Computed values

DFT-HSE06 gives an O vacancy with added 2 H near the interface of amorphous HfO2 on amorphous InGaZn4O7 (0.9 Å into the amorphous InGaZn4O7 from interface 2) (remark: one site in one model; one charge is only metastable; a nearby site is lower; a lower state of another sort isn't counted; includes a wider rearrangement of the stack; this method missed its lab check) a (+2/+1) charge transition level above the a-InGaZn4O7 VBM of 4.63 eV.
HISS predicts that interstitial O near the interface of amorphous Al2O3 on amorphous InGaZn4O7 (0.6 Å into the amorphous InGaZn4O7 from interface 2, bonded to 1 In + 1 O + 1 Zn at charge 0, bonded to 1 Al + 2 In + 1 Zn at charge -2) (remark: one site in one model; not converged with the cell's size; the same calculation in HSE06 missed its lab check) has a (0/-2) charge transition level above the a-InGaZn4O7 VBM of 2.19 eV.